Q: What does ωB97X-D3(BJ) give for gaseous FeI(CO)⁺ (quintet, cation of: carbonyliodoiron)?
A: The r(Fe-I) is 2.375 angstrom, the r(Fe-C) is 2.210 angstrom and the bond angle ∠(C–Fe–I) is 177 °.

Task: estimate the ωB97X-D3(BJ) result for gaseous FeI(CO)2⁻ (triplet, anion of: dicarbonyliodoiron).
Answer: r(Fe-I) 2.561 angstrom, distance from the iron centre to a ligand carbon atom 1.804 angstrom, carbon–iron–carbon angle 96 ° and bond angle ∠(C–Fe–I) 132 °